DFT results

Formula  Space group  System  Functional  Remark  Result
TaW4GeSi9  I4mm  +0.5% biaxial strain in the (001) plane  PET-OMAD-S (machine-learned potential)  -  strain energy 0.934 meV per atom; mean in-plane stress σ∥ (positive = tensile) 2.157 GPa
beta′-AgZn  Pm-3m  -2.25% biaxial strain in the (001) plane  LAK  doubtful  strain energy 3.070 meV per atom
ordered TiGa₀.₅Al₀.₅  P4/mmm  (001) plane strained biaxially by +1.5%  MACE-MPA-0 (machine-learned potential)  -  strain energy 3.386 meV per atom; mean in-plane stress σ∥ (positive = tensile) 2.238 GPa
ordered LiTa₀.₅Nb₀.₅S₃  R3  (0001) plane strained biaxially by +2%  PBE  -  strain energy 4.453 meV per atom; mean in-plane stress σ∥ (positive = tensile) 1.791 GPa
zinc-blende BeS  F-43m  -1.5% uniaxial strain along [001]  LDA  -  strain energy 1.343 meV per atom; uniaxial stress σ (positive in tension) -1.883 GPa
HfTa4NbC6  P3m1  -1.2% uniaxial strain along [11-20]  PET-OMat-S (machine-learned potential)  -  strain energy 2.124 meV per atom; uniaxial stress σ (positive in tension) -4.998 GPa
perovskite barium tin oxide  -  uniaxial [001] strain of -1.5%, laterally clamped  PBE+SOC  -  strain energy 2.971 meV per atom; uniaxial stress σ (positive in tension) -4.139 GPa
orthorhombic CaTiO3  Pnma  -0.5% uniaxial strain along [001]  rigid-ion Morse (force field)  -  strain energy 0.232 meV per atom; uniaxial stress σ (positive in tension) -1.292 GPa
ordered PtGe₀.₅Si₀.₅  Pmc2₁  +0.75% uniaxial deformation along [010]  MACE-MPA-0 (machine-learned potential)  -  strain energy 0.395 meV per atom; uniaxial stress σ (positive in tension) 1.063 GPa
Pt3PdSi4  Pm  +0.75% uniaxial strain along [100]  PET-OMAD-S (machine-learned potential)  -  strain energy 0.365 meV per atom; uniaxial stress σ (positive in tension) 1.044 GPa
potassium arsenide  Fm3̄m  (110) plane strained biaxially by +2%  LDA  -  strain energy 3.001 meV per atom; mean in-plane stress σ∥ (positive = tensile) 0.765 GPa
Tc₂ThSi₂  I4/mmm  (001) plane strained biaxially by -0.8%  SevenNet-l3i5 (machine-learned potential)  -  strain energy 1.139 meV per atom; mean in-plane stress σ∥ (positive = tensile) -1.261 GPa
perovskite potassium trifluorozincate  -  -1% uniaxial deformation along [001]  PET-OMat-S (machine-learned potential)  -  strain energy 0.438 meV per atom; uniaxial stress σ (positive in tension) -0.986 GPa
ordered Mg₀.₈₇₅Zn₀.₁₂₅O  Cmmm  -0.75% uniaxial deformation along [100]  LDA  -  strain energy 0.578 meV per atom; uniaxial stress σ (positive in tension) -2.473 GPa
Na2BiSbO6  R3  -0.5% biaxial strain in the (0001) plane  PET-OMat-S (machine-learned potential)  -  strain energy 0.510 meV per atom; mean in-plane stress σ∥ (positive = tensile) -1.151 GPa
ordered MoS₀.₅Se₁.₅  -  nanosheet, biaxially strained in plane by -1.5%  PET-OMAD-S+D3(BJ) (machine-learned potential)  -  strain energy 6.327 meV per atom; average in-plane stress (tensile positive) -2.360 N/m
Cd₃Se₂Te  P3m1  ε_biax = +3% in the (0001) plane, all other strains zero  LDA  -  strain energy 18.14 meV per atom; mean in-plane stress σ∥ (positive = tensile) 3.073 GPa
MnFePdNi5  Amm2  -2.4% uniaxial strain along [010]  MACE-MPA-0 (machine-learned potential)  -  strain energy 3.364 meV per atom; uniaxial stress σ (positive in tension) -3.609 GPa
NbTaScLuO₈  P2  ε_biax = +4.5% in the (010) plane, all other strains zero  SevenNet-l3i5+D3(BJ) (machine-learned potential)  -  strain energy 57.52 meV per atom; mean in-plane stress σ∥ (positive = tensile) 15.57 GPa
InNiCo  P3m1  (0001) plane strained biaxially by +1%  SevenNet-l3i5 (machine-learned potential)  -  strain energy 2.023 meV per atom; mean in-plane stress σ∥ (positive = tensile) 2.287 GPa
Y₄AsO₄Cl  P2/m  +0.5% uniaxial deformation along [010]  MACE-MPA-0+D3(BJ) (machine-learned potential)  -  strain energy 0.152 meV per atom; uniaxial stress σ (positive in tension) 0.569 GPa
SnTi₂Ba₃O₉  Cmmm  (010) plane strained biaxially by +0.75%  SevenNet-0 (machine-learned potential)  -  strain energy 1.491 meV per atom; mean in-plane stress σ∥ (positive = tensile) 2.306 GPa
Li₆AsO₅Cl  F4̄3m  (001) plane strained biaxially by +1.5%  PBEsol  -  strain energy 1.224 meV per atom; mean in-plane stress σ∥ (positive = tensile) 1.411 GPa
A15 AuNb₃  -  -2% uniaxial deformation along [111]  PET-OMAD-S (machine-learned potential)  -  strain energy 2.186 meV per atom; uniaxial stress σ (positive in tension) -2.100 GPa